First-principles data

PBE0-D3(BJ)//ωB97X-D3(BJ) gives the gas-phase dissociative ionization e⁻ + WCl5(SH) → WCl5 + SH⁺ + 2 e⁻ (remark: not checked against measurements) a thermochemical onset at 0 K of 11.80 eV.
HISS gives N occupying the oxygen site in a-InGaZnO4 (at an O site originally bonded to Ga at 1.84 Å, Zn at 1.96 Å, In at 2.19 Å) (remark: a learned potential made the glass; not checked against measurements, and a related check on crystals missed; one site in one model; includes a lasting rearrangement of the glass) a (-1/+1) defect level below the bottom of the conduction band of 1.27 eV and a (-1/+1) defect level above the top of the valence band of 2.22 eV.
r2SCAN+rVV10 predicts that GaMe3 adsorbed on dried amorphous SiO2, with strained, exposed Si and 1.4 free OH per nm² (coverage 0.69 per nm², intact) (remark: one small patch, and a learned potential made the glass; the surface is metastable, as it has a lower form; at best metastable, as a reacted form is lower in r2SCAN+rVV10) has a substrate deformation energy E_def,sub of 0.03 eV, a ΔE_def of the adsorbate of 0.07 eV, an interaction term of the adsorption energy, with adsorbate and surface in their deformed geometries of -0.85 eV and an adsorption energy contribution from nonlocal vdW correlation of -0.33 eV.
a collision-limit estimate on PBE0-D3(BJ) predicts that the gas-phase reaction CrO2(NMe2)2 → CrO2(NMe2) + NMe2 (remark: not checked against measurements) has an upper-bound log10 k(p→∞) at 200 °C, with k in s⁻¹ of -3.7, an upper-bound log10 k(p→∞) at 300 °C, with k in s⁻¹ of 0.5 and an upper-bound log10 k(p→∞) at 400 °C, with k in s⁻¹ of 3.4.
ωB97M-V/C-PCM//B3LYP-D4 predicts that F⁻ attack on a Si(CH3)3-NHSiH3 cluster representing SiCN with Si–N bond rupture in aqueous medium (3 further explicit waters, etchant at 1 mol/L, direct path with no adduct) (remark: this method missed its lab check) has a free energy of the pre-reaction complex with respect to the isolated reactants at 25 °C of 37.8 kJ/mol, a G(TS) − G(separated reactants) at 25 °C for forming Si-F, breaking Si-N and transferring H of 112.2 kJ/mol and a Gibbs free energy of the product complex relative to the separated reactants at 25 °C of 75.1 kJ/mol.
ωB97M-V/C-PCM//B3LYP-D4 gives the breaking of the Si–C bond in Si(CH2SiH3)(OH)2-CH2SiH3 (model cluster for SiC or SiCO) by aqueous HF (3 further explicit waters, etchant at 1 mol/L, dissociative path) (remark: this method missed its lab check; the change with temperature is unreliable) a log10 of the Eyring rate constant per bond (s⁻¹) at 80 °C and 1 M etchant of -11.3.
RPBE//rev-vdW-DF2 gives the formation of Mo(NH)Cl5* and H* from Mo(NH2)Cl5* on the Mo/N-terminated β-Mo2N(001) slab (remark: this method puts whole depositions too far uphill) a ΔE_rxn (species adsorbed separately) of 0.32 eV.
PBEsol ΔSCF on HSE06 geometries gives an In atom (bonded to 5 O at 2.16 to 2.38 Å and 1 N at 2.21 Å; bonded to the added N; 1.0 Å into the amorphous InGaZnO4 from the interface) at an O vacancy with added NH (charge 0; 1.2 Å into the amorphous InGaZnO4 from the interface) in a stack of bilayer of a-Al2O3 on top of a-InGaZnO4 (remark: atoms' shifts narrowly missed their lab check; one small model of the interface) a ΔE_B(In 3d) relative to the same atom in the defect-free system of -0.11 eV, an initial-state term of ΔE_B(In 3d) relative to the same atom in the defect-free model of -0.06 eV and a core-hole screening contribution to the In 3d shift with respect to the same atom in the absence of the defect of -0.05 eV.
r²SCAN predicts that an In atom (bonded to 6 O; 3.98 Å from the defect) at an O vacancy holding two H (charge +2; as one H on metal and a hydroxyl; the missing O was bonded to 1 In and 3 Zn; nearest metals Zn at 2.0 Å, Zn at 2.0 Å, In at 2.1 Å, Zn at 2.4 Å and Zn at 3.6 Å) in amorphous In-Ga-Zn-O (In:Ga:Zn = 1:1:2) (remark: not checked against measurements; a learned potential made the glass; without the cell's charged background, about 0.2 eV higher per unit of positive charge; with the core hole its sign may differ) has an initial-state In 1s core-level binding energy shift relative to the In average in the defect-free film of 0.04 eV and an initial-state In 1s core-level binding energy shift relative to the same atom in the defect-free structure of 0.04 eV.
HSE06 gives substitutional Br on the Se site in freestanding 2H-MoSe2 monolayer (remark: such sites, shapes and spins missed their lab check) a total magnetic moment (spin only) in charge state -1 of 2 μB, a shortest Br–Mo bond length, charge state -1 of 2.69 Å and an atomic charge of Br by Bader partitioning, total charge -1 of -0.49 e.
HSE06 predicts that P on C's site next to a vacancy of Si in 4H-SiC in P63mc (on the hexagonal site of C and the quasi-cubic site of Si, net spin 1 μB at charge -2 and 0 μB at charge -3, in a metastable form at charge -3) (remark: the same atoms are lower as another defect; such barriers missed their lab check, and real ones can be far lower) has a classical electron-capture energy barrier from the crossing of the configuration-coordinate curves, initial charge -2 of 0.00 eV and an activation barrier for capture of an electron at charge -2, Marcus model of 0.00 eV.
ωB97X-D3(BJ) predicts that the product complex of the gas-phase ligand exchange Pt(acac)2 + AlCl3 → Pt(acac)Cl + Al(acac)Cl2 (singlet; acac: acetylacetonate) has a ΔS(298 K, 1 bar) relative to separated reactants of -157.2 J/(mol K), a length of the additional Pt-Cl bond between the two reactants of 2.30 Å, a Pt-Cl MBO (additional reactant–reactant bond) of 0.61 and a Hirshfeld fragment charge (first reactant) of 0.12 e.